DFT results

PBE+D3(BJ) predicts that CuAlAsI (R3m) (on the lattice of CuAlAsBr) has a mean distance to the nearest neighbour of 2.483 Å and a mean distance from the I site to its 3 nearest neighbours of 2.808 Å.
rev-vdW-DF2 gives SbB2N3 (Cmcm) (on the lattice of AlB2N3) a mean distance to the nearest neighbour of 1.467 Å and a mean distance from the Sb site to its 3 nearest neighbours of 1.935 Å.
DFT-PBE predicts that BC2N (Pmm2) (+4.5% uniaxial strain along [010], other dimensions held) has a mean distance to the nearest neighbour of 1.551 Å, a shortest distance from C to its first shell of neighbours of 1.527 Å and a longest distance from C to its first shell of neighbours of 1.633 Å.
DFT-PBEsol gives Cu3Pb (P-6m2) (on the lattice of Cu3Ge) a mean distance to the nearest neighbour of 2.455 Å and a mean distance from the Pb site to its 12 nearest neighbours of 2.723 Å.
DFT-PBE predicts that zinc pyroarsenate (C2/m) (on the lattice of Cd2As2O7) has a mean distance to the nearest neighbour of 1.835 Å and a mean distance from the Zn site to its 6 nearest neighbours of 2.291 Å.
DFT-PBE gives an ultrathin sheet of ZrSnTe4 a mean distance to the nearest neighbour of 2.927 Å, a height between the outermost atoms of 3.581 Å, a lattice constant a of 3.990 Å, a lattice constant b of 7.269 Å and a mean distance from the Te site to its 3 nearest neighbours of 2.961 Å.
DFT-r2SCAN predicts that ordered AlP0.375As0.625 (Amm2) (on the lattice of Ga8P3As5) has a mean distance to the nearest neighbour of 2.399 Å and a mean distance from the Al site to its 4 nearest neighbours of 2.419 Å.
PBE+D3(BJ) predicts that BiSb7Te12 (R3m) (+2% biaxial strain in the (0001) plane, other dimensions held) has a mean distance to the nearest neighbour of 3.057 Å, a shortest distance from Bi to its first shell of neighbours of 3.109 Å and a longest distance from Bi to its first shell of neighbours of 3.217 Å.